{"compound": "YSc", "space_group": "Fd-3m", "method": "PBEsol, quasi-harmonic to first order", "orientationally averaged linear TEC α at T = 300 K (GGA-PBEsol) [×10⁻⁶ K⁻¹]": 11.5, "average αL (PBEsol, 300–1000 K) [×10⁻⁶ K⁻¹]": 12.7, "average Grüneisen parameter at 300 K (PBEsol)": 1.00}
{"compound": "rhombohedral Bi2Se3", "space_group": "R-3m", "experiment": "density 7.67 g/cm³", "method": "rev-vdW-DF2", "density ρ [g/cc]": 7.49}
{"compound": "KO6TeV", "space_group": "No. 62", "method": "r2SCAN+rVV10", "formation enthalpy [eV/atom]": -1.91}
{"compound": "LiPtSb", "space_group": "P42/mmc", "method": "DFT (r2SCAN)", "density ρ [g/cc]": 9.13, "cohesive energy per atom [eV/atom]": 3.99, "DOS at EF [per eV per atom]": 0.149}
{"compound": "Li5H4F", "space_group": "R3m", "method": "DD-r2SCANH", "calculated VBM–CBM gap [eV]": 7.12}
{"compound": "ClH4N", "space_group": "No. 215", "method": "the Bethe-Salpeter equation (on r2SCAN's bands)", "BSE binding energy of the lowest singlet exciton [eV]": 0.754, "splitting between the lowest singlet and the lowest bright exciton [meV]": 0.000, "total oscillator strength f_tot of the first bright exciton [per nm³]": 9.84, "exciton singlet–triplet splitting [meV]": 118.7}
{"compound": "AlB2-type B2Nb", "space_group": "No. 191", "experiment": "density 6.97 g/cm³ (hexagonal), cohesive energy 480.3 kcal/mol (derived from formation enthalpy at 298 K)", "method": "r2SCAN+rVV10", "density ρ [g/cc]": 6.89, "cohesive energy per atom [eV/atom]": 7.23, "DOS at EF [per eV per atom]": 0.33}
{"compound": "F2H2Li4Pd", "space_group": "No. 139", "method": "DFT (r2SCAN)", "density ρ [g/cc]": 3.60, "decomposition energy (negative if stable) [meV atom⁻¹]": 28, "cohesive energy per atom [eV/atom]": 3.51, "DOS at EF [per eV per atom]": 0.04}
{"compound": "Cl6RbSb", "space_group": "No. 148", "method": "r2SCAN+rVV10", "cell volume per atom [A^3/atom]": 27.4}
{"compound": "LaP5", "space_group": "P21/m", "method": "DFT (r2SCAN)", "cell volume per atom [A^3/atom]": 22.1}
{"compound": "Ba2O8Si2Zr", "space_group": "No. 71", "method": "DFT (r2SCAN)", "cell volume per atom [A^3/atom]": 15.2}
{"compound": "AgBSe2", "space_group": "No. 122", "method": "r2SCAN+rVV10", "formation enthalpy [eV/atom]": -0.13}